Calculated properties

According to SevenNet-l3i5 (machine-learned potential), monoclinic ScHfTi2O4 (space group P2/m, no. 10) has a polycrystalline shear modulus in the Voigt-Reuss-Hill approximation of 72.48 GPa, an E_Hill of 197.3 GPa, a Poisson's ratio from the Hill-averaged bulk and shear moduli of 0.361, a longitudinal wave velocity of the polycrystalline aggregate of 6.726 km s⁻¹, a transverse elastic wave velocity in the polycrystal of 3.133 km s⁻¹ and a Debye temperature (elastic) of 475.6 K.
According to GGA-PBEsol, hexagonal BaBi (space group P-6m2, no. 187) has a polycrystalline shear modulus in the Voigt-Reuss-Hill approximation of 13.50 GPa, an E_Hill of 34.98 GPa, an elastic constant C11 of 44.95 GPa, an elastic constant C12 of 27.86 GPa, an elastic constant C13 of 14.05 GPa and an elastic constant C33 of 54.80 GPa.
At the MACE-MPA-0+D3(BJ) (machine-learned potential) level, cubic Mg4SiGeO8 (space group F-43m, no. 216) shows a polycrystalline shear modulus in the Voigt-Reuss-Hill approximation of 105.7 GPa, an E_Hill of 261.1 GPa, a max. Γ phonon freq. (computed cell) of 763.8 cm-1, a mixing energy relative to Mg2SiO4 and Mg2GeO4 in the Fd-3m structure of 1.471 meV atom⁻¹, a Poisson's ratio from the Hill-averaged bulk and shear moduli of 0.235 and a longitudinal wave velocity of the polycrystalline aggregate of 8.845 km s⁻¹.
According to PET-OMat-S+D3(BJ) (machine-learned potential), tetragonal Mg2AuGaSe4 (space group I-42m, no. 121) has a polycrystalline shear modulus in the Voigt-Reuss-Hill approximation of 16.49 GPa, an E_Hill of 45.08 GPa, an elastic constant C11 of 72.04 GPa, an elastic constant C12 of 53.75 GPa, an elastic constant C13 of 47.46 GPa and an elastic constant C33 of 67.20 GPa.
At the MACE-MPA-0 (machine-learned potential) level, tetragonal Mg2PtPd (space group P4/mmm, no. 123) (remark: doubtful: it relaxed to a cell whose proportions differ from the given one's by over 8%) shows a polycrystalline shear modulus in the Voigt-Reuss-Hill approximation of 26.18 GPa, an E_Hill of 72.24 GPa, an elastic constant C11 of 105.5 GPa, an elastic constant C12 of 97.78 GPa, an elastic constant C13 of 96.01 GPa and an elastic constant C33 of 109.2 GPa.
According to GGA-PBEsol, cubic calcium dihydride (space group Fm-3m, no. 225) has a polycrystalline shear modulus in the Voigt-Reuss-Hill approximation of 32.65 GPa, an E_Hill of 79.35 GPa, an elastic constant C11 of 94.97 GPa, an elastic constant C12 of 22.10 GPa, an elastic constant C44 of 30.35 GPa and a max. Γ phonon freq. (computed cell) of 1084 cm-1.
According to PET-OMAD-S (machine-learned potential), rhombohedral Rb4KH5 (space group R-3m, no. 166) has a polycrystalline shear modulus in the Voigt-Reuss-Hill approximation of 9.12 GPa, an E_Hill of 22.47 GPa, an elastic constant C11 of 25.31 GPa, an elastic constant C12 of 6.98 GPa, an elastic constant C13 of 9.00 GPa and an elastic constant C33 of 24.91 GPa.
According to PBEsol+SOC, cubic ScHgZnAl (space group F-43m, no. 216) has a polycrystalline shear modulus in the Voigt-Reuss-Hill approximation of 10.83 GPa, an E_Hill of 31.22 GPa, an elastic constant C11 of 92.67 GPa, an elastic constant C12 of 87.40 GPa, an elastic constant C44 of 24.86 GPa and a Poisson's ratio from the Hill-averaged bulk and shear moduli of 0.442.
According to r²SCAN, full-Heusler Ba2AuSb has a polycrystalline shear modulus in the Voigt-Reuss-Hill approximation of 18.21 GPa, an E_Hill of 46.47 GPa, an elastic constant C11 of 68.40 GPa, an elastic constant C12 of 17.65 GPa and an elastic constant C44 of 14.55 GPa.
According to EAM (force field), rhombohedral Pt3Ag5 (space group R-3m, no. 166) has a polycrystalline shear modulus in the Voigt-Reuss-Hill approximation of 52.04 GPa, an E_Hill of 141.8 GPa, an elastic constant C11 of 277.1 GPa, an elastic constant C12 of 148.3 GPa, an elastic constant C13 of 121.3 GPa and an elastic constant C33 of 224.3 GPa.
According to GGA-PBEsol, Li2Sc2Se3Te (space group C2) has a polycrystalline shear modulus in the Voigt-Reuss-Hill approximation of 6.93 GPa, an E_Hill of 19.32 GPa, a Poisson's ratio from the Hill-averaged bulk and shear moduli of 0.393, a longitudinal wave velocity of the polycrystalline aggregate of 3.323 km s⁻¹ and a transverse elastic wave velocity in the polycrystal of 1.397 km s⁻¹.
At the PET-MAD-S 1.6 (machine-learned potential) level, Lu2MoO6 (space group I-42m) shows a polycrystalline shear modulus in the Voigt-Reuss-Hill approximation of 44.82 GPa, an E_Hill of 121.0 GPa, an elastic constant C11 of 167.3 GPa, an elastic constant C12 of 123.8 GPa, an elastic constant C13 of 100.7 GPa and an elastic constant C33 of 229.9 GPa.
According to SevenNet-0 (machine-learned potential), monoclinic RuCuAl2 (space group Cm, no. 8) (remark: doubtful: it relaxed to a cell whose proportions differ from the given one's by over 8%) has a polycrystalline shear modulus in the Voigt-Reuss-Hill approximation of 37.67 GPa, an E_Hill of 104.2 GPa, a Poisson's ratio from the Hill-averaged bulk and shear moduli of 0.383, a longitudinal wave velocity of the polycrystalline aggregate of 5.449 km s⁻¹, a transverse elastic wave velocity in the polycrystal of 2.374 km s⁻¹ and a Debye temperature (elastic) of 334.6 K.
According to GFN1-xTB (tight binding), tetragonal Pb4ZnTeSe4 (space group I4/m, no. 87) has a polycrystalline shear modulus in the Voigt-Reuss-Hill approximation of 28.38 GPa, an E_Hill of 74.80 GPa, an elastic constant C11 of 132.5 GPa, an elastic constant C12 of 37.44 GPa, an elastic constant C13 of 18.31 GPa and an elastic constant C33 of 210.0 GPa.
At the PET-MAD-S 1.6 (machine-learned potential) level, tetragonal W2Nb2Si7Ge (space group I4mm, no. 107) shows a polycrystalline shear modulus in the Voigt-Reuss-Hill approximation of 158.2 GPa, an E_Hill of 365.2 GPa, an elastic constant C11 of 379.2 GPa, an elastic constant C12 of 38.83 GPa, an elastic constant C13 of 79.91 GPa and an elastic constant C33 of 436.9 GPa.
At the MACE-MPA-0 (machine-learned potential) level, cubic FeNi3S4 (space group P-43m, no. 215) shows a polycrystalline shear modulus in the Voigt-Reuss-Hill approximation of 22.87 GPa, an E_Hill of 60.68 GPa, an elastic constant C11 of 109.3 GPa, an elastic constant C12 of 32.96 GPa, an elastic constant C44 of 16.01 GPa and a Poisson's ratio from the Hill-averaged bulk and shear moduli of 0.327.
According to PET-OMat-S (machine-learned potential), rhombohedral ScSbFe2O6 (space group R3, no. 146) (remark: not the ground state) has a polycrystalline shear modulus in the Voigt-Reuss-Hill approximation of 69.55 GPa, an E_Hill of 182.3 GPa, an elastic constant C11 of 268.8 GPa, an elastic constant C12 of 128.7 GPa, an elastic constant C13 of 108.8 GPa and an elastic constant C33 of 224.6 GPa.
At the PET-OMat-S (machine-learned potential) level, trigonal MoTaCN (space group P31m, no. 157) shows a polycrystalline shear modulus in the Voigt-Reuss-Hill approximation of 149.8 GPa, an E_Hill of 384.6 GPa, an elastic constant C11 of 466.1 GPa, an elastic constant C12 of 237.2 GPa, an elastic constant C13 of 159.6 GPa and an elastic constant C33 of 628.7 GPa.
According to GGA-PBEsol, BaSr2Al2MoO9 (space group P-3m1) has a polycrystalline shear modulus in the Voigt-Reuss-Hill approximation of 98.92 GPa, an E_Hill of 247.6 GPa, an elastic constant C11 of 325.4 GPa, an elastic constant C12 of 99.54 GPa, an elastic constant C13 of 75.08 GPa and an elastic constant C33 of 343.9 GPa.
At the MACE-MPA-0 (machine-learned potential) level, Ir2Te (space group P63/mmc) (remark: doubtful: it relaxed to a cell whose proportions differ from the given one's by over 8%) shows a polycrystalline shear modulus in the Voigt-Reuss-Hill approximation of 42.59 GPa, an E_Hill of 116.7 GPa, an elastic constant C11 of 211.6 GPa, an elastic constant C12 of 146.9 GPa, an elastic constant C13 of 118.7 GPa and an elastic constant C33 of 177.5 GPa.
At the PET-OMat-S (machine-learned potential) level, LaAl4AgS8 (space group R3m) shows a polycrystalline shear modulus in the Voigt-Reuss-Hill approximation of 31.48 GPa, an E_Hill of 81.55 GPa, an elastic constant C11 of 125.9 GPa, an elastic constant C12 of 42.41 GPa, an elastic constant C13 of 35.34 GPa and an elastic constant C33 of 120.5 GPa.
At the PET-MAD-S 1.6 (machine-learned potential) level, triclinic Zn4SiGe3N8 (space group P1, no. 1) shows a polycrystalline shear modulus in the Voigt-Reuss-Hill approximation of 107.7 GPa, an E_Hill of 270.5 GPa, a max. Γ phonon freq. (computed cell) of 834.2 cm-1, a mixing energy relative to ZnSiN2 and ZnGeN2 in the Pna21 structure of 4.742 meV atom⁻¹, a Poisson's ratio from the Hill-averaged bulk and shear moduli of 0.256 and a longitudinal wave velocity of the polycrystalline aggregate of 7.520 km s⁻¹.
At the GGA-PBEsol level, Na2TlPSe4 (space group I-42m) shows a polycrystalline shear modulus in the Voigt-Reuss-Hill approximation of 5.18 GPa, an E_Hill of 14.44 GPa, an elastic constant C11 of 44.90 GPa, an elastic constant C12 of 17.57 GPa and an elastic constant C13 of 14.04 GPa.
According to r²SCAN, trigonal tellurium (space group P3121, no. 152) (at 1 GPa) has a polycrystalline shear modulus in the Voigt-Reuss-Hill approximation of 16.33 GPa, an E_Hill of 40.29 GPa, an elastic constant C11 of 34.16 GPa, an elastic constant C12 of 9.36 GPa and an elastic constant C13 of 24.66 GPa. When Te (A8, P3121) at ambient pressure is measured, the shear modulus is 16.7 GPa. When Te (P3121) at ambient pressure is measured, the Young's modulus is 41 GPa, the C11 is 34.4 GPa (single crystal) and the C13 is 25 GPa (single crystal, 295 K, sound velocity). When Te (trigonal, P3121) at ambient pressure is measured, the C12 is 8.6 GPa (single crystal, constant electric field).